Calculated properties

r2SCAN+rVV10 gives NaGa3Te5 in R32 a mean Bader charge (Na) of 0.85 e, a mean Bader charge (Ga) of 0.68 e and a mean Bader charge (Te) of -0.58 e.
Measurements on LiBeAs (P4/nmm) find a density of 3.41 g/cm³ (ZrSiS type, single crystal). r²SCAN gives LiBeAs in P4/nmm a shear modulus of 37.6 GPa, a Young's modulus of 92.5 GPa, a Poisson ratio of 0.23, a density of 3.49 g/cm³, a hydrostatic bulk modulus of 56.1 GPa and a universal anisotropy index of 1.8.
r²SCAN gives V$_5$NiRu$_6$ in Immm, No. 71 a field gradient Vzz (Ni) of 1.22 ×10²¹ V/m², a field gradient's asymmetry (Ni) of 0.79, a quadrupole coupling size (Ni) of 4.78 MHz and a highest NQR line (Ni) of 2.63 MHz.
HSE predicts that Sr$_2$ZrNbO$_6$ in P4/mmm, No. 123 has a calculated band gap of 0.0 eV.
r²SCAN predicts that Y2CoSi3 in P6/mmm has a colour CIELAB (L*) of 72, a colour CIELAB (a*) of 1, a colour CIELAB (b*) of 0.00 and a colour CIELAB (C*) of 1.
r2SCAN with spin–orbit coupling predicts that SrYCuSe$_3$ in Cmcm, No. 63 has a valence split off energy of 0.19 eV, a valence spin splitting of 0.00 meV, a valence spin splitting coefficient α of 0.00 eV Å, a conduction spin splitting of 0.00 meV and a conduction spin splitting coefficient α of 0.00 eV Å.
r2SCAN+U gives Bi$_2$CoTiO$_6$ in R3, No. 146 an energy above hull of 22 meV/atom, a density of 8.11 g/cm³ and a formation energy with spin-orbit coupling of -1.834 eV/atom.
r²SCAN gives ScHfPd$_3$ in C2/m, No. 12 a mean interband ε2 from 800 to 2500 nm of 29.
r²SCAN predicts that YMnGe in P4/nmm has an interband ε2 (3 eV) of 12 and an interband ε2 (5 eV) of 9.4.
r2SCAN+rVV10 gives C2H3Cd2N3O5S in C2/c a mean Bader charge (Cd) of 1.40 e, a mean Bader charge (C) of 1.06 e, a mean Bader charge (O) of -1.37 e, a mean Bader charge (N) of -0.99 e, a mean Bader charge (H) of 0.28 e and a mean Bader charge (S) of 4.06 e.
r²SCAN predicts that Pt$_2$Ag$_8$Au in C2/m, No. 12 has a resistivity times mean free path along worst axis of 13.0 ×10⁻¹⁶ Ω m².
r²SCAN predicts that BaSrPuN3 in C2/c has a sizes of spin moments (with spin-orbit coupling, Pu) of 2.70 μB, a sizes of spin moments (with spin-orbit coupling, N) of 0.16 μB and a net spin moment (with spin-orbit coupling) of 2.87 μB per formula unit.
r2SCAN+U+rVV10 gives FeSn$_2$F$_6$ in P-1, No. 2 a largest spin moment within a sphere of 3.47 μB.
r²SCAN predicts that Ba2Ga5Ge3 in P-4m2 has a permittivity at 633 nm (ε1) of 0.78 and a permittivity at 633 nm (ε2) of 25.
r2SCAN+rVV10 gives Ca$_2$ZnSb$_2$ in Ibam, No. 72 a volume of 28 Å³/atom.
r²SCAN gives Ni2PtAl in I-4m2 a states at Fermi level with spin-orbit coupling of 1.09 per eV per atom and a cohesive energy with spin-orbit coupling of 5.01 eV/atom.
r²SCAN gives TiTaZn$_2$ in P4/mmm, No. 123 a nearest neighbours (Ti–Zn) of 2.77 Å and a nearest neighbours (Ta–Zn) of 2.81 Å.
r2SCAN+rVV10 gives C$_8$H$_{15}$ClN$_4$O$_3$ in P-1, No. 2 a mean electron effective mass of 7.20 m_e.
r²SCAN predicts that La$_2$IrCu in Amm2, No. 38 has an elastic constant (C44) of 16.8 GPa, an elastic constant (C55) of 30.4 GPa and an elastic constant (C66) of 18.8 GPa.
r2SCAN shifted to the HSE06 gap predicts that RbNTeO3F4 in P-1 has an onset of direct absorption at 1 per μm of 5.51 eV, a calculated onset above band gap of 0.09 eV, an onset of direct absorption at 10 per μm of 6.27 eV, a direct absorption at 589 nm of 0.00 per μm and an efficiency of an ideal solar cell 0.5 μm thick by direct absorption of 0.0 %.
r²SCAN gives MgPd6Te in P4/mmm a volume of 16 Å³/atom.
r²SCAN gives MgZrTa in Cmme, No. 67 a formation energy of 0.1 eV/atom.
r²SCAN predicts that Sr$_3$Sc$_2$O$_5$Te in P4/mmm, No. 123 has a bulk over shear modulus of 1.80, a longitudinal sound speed of 5.63 km/s, a transverse sound speed of 3.18 km/s, a mean sound speed of 3.54 km/s, a Debye temperature of 407 K and a minimum lattice thermal conductivity of 1.0 W/(m K).
r²SCAN gives NaOs(PO$_4$)$_2$ in C2/m, No. 12 an energy above hull of 35 meV/atom, a cohesive energy of 5.18 eV/atom, a density of 4.39 g/cm³ and a formation energy with spin-orbit coupling of -1.960 eV/atom.
r²SCAN gives ZrRuPt$_2$ in P4/mmm, No. 123 a states at Fermi level with spin-orbit coupling of 0.60 per eV per atom and a cohesive energy with spin-orbit coupling of 6.32 eV/atom.
r²SCAN predicts that Ni$_4$PdPt in C2/m, No. 12 has an elastic constant (C46) of -22.2 GPa.
r2SCAN+rVV10 predicts that Ga2HfCl4F2 in C2/m has a volume of 23 Å³/atom.
r2SCAN+rVV10 gives PaSbS$_4$ in C2/m, No. 12 an electrons per atom (filled shells, Pa 6d) of 2.7, an electrons per atom (filled shells, Pa 5f) of 1.6, a band centre from the valence band top (filled shells, Pa 5f) of -1.62 eV, an electrons per atom (filled shells, Sb 5s) of 1.9, a band centre from the valence band top (filled shells, Sb 5s) of -7.63 eV and an electrons per atom (filled shells, Sb 5p) of 2.2.
r2SCAN shifted to the HSE06 gap gives CuSnAsSe$_3$ in P2$_1$/m, No. 11 a refractive index at long wavelengths of 4.47, an electronic permittivity of 20.0, a refractive index at 589 nm of 4.98, a birefringence at long wavelengths of 1.076, a birefringence at 589 nm of 1.843 and an onset of direct absorption at 1 per μm of 0.84 eV.
r²SCAN predicts that CaInGa$_4$ in P6/mmm, No. 191 has a unscreened plasma energy of free electrons of 6.80 eV, a least unscreened plasma energy over polarisations of 5.00 eV, a lowest plasmon of 12.85 eV, a plasmonic quality −ε1/ε2 at 633 nm of 0.89, a sunlight absorbed by an opaque piece of 21 % and a daylight through a 10 nm film of 11 %.
r²SCAN gives YRuAl4 in Pmma a states at the Fermi level of 0.31 per eV per atom.
r2SCAN+rVV10 gives BaPTe3 in P21/c a calculated least direct gap with spin-orbit coupling of 1.43 eV.